Calculated properties

According to PBE+D3(BJ), H2CdO2 (P-3m1) (-2.4% biaxial strain in the (0001) plane, other dimensions held) (remark: doubtful) has a shortest distance from H to its first shell of neighbours of 0.983 Å and a longest distance from H to its first shell of neighbours of 0.983 Å.
At the DFT (PBEsol) level, rhombohedral LaGaO3 (R-3c) (remark: without LO-TO splitting) shows a highest zone-center phonon of 696 cm-1.
According to MACE-MPA-0 (machine-learned potential), WGeC2 (R3m) has a shear modulus (Hill average) of 68.37 GPa, a Young's modulus (Hill average) of 182.7 GPa, an elastic constant C11 of 284.3 GPa, an elastic constant C12 of 102.6 GPa, an elastic constant C13 of 150.6 GPa and an elastic constant C33 of 309.7 GPa.
According to DFT (PBEsol), cassiterite (tin dioxide) ((001)-plane biaxial strain: -1%) has a bulk modulus of 206 GPa. As measured, unstrained SnO2 (P42/mnm) has a bulk modulus of 212.3 GPa (adiabatic).
At the r2SCAN meta-GGA level, L12 trinickel silicide shows a mean Fermi velocity of 1.718 10⁵ m/s, a Drude plasma energy (mean over directions) of 1.978 eV and a resistivity times mean free path, ρλ (mean over directions) of 22.67 10⁻¹⁶ Ω m².
At the PET-OMAD-S (machine-learned potential) level, full-Heusler LuPbPd2 shows a lowest optical phonon at the zone centre (negative if imaginary) of 68.72 cm⁻¹.
At the DFT (PBEsol) level, B2 AlIr (Pm-3m) ((001)-plane biaxial strain: -1.5%) (remark: doubtful) shows a mean Fermi velocity of 3.796 10⁵ m/s.
At the DFT (PBEsol) level, Cd3STe2 (I-4m2) shows a calculated smallest direct gap of 0.502 eV.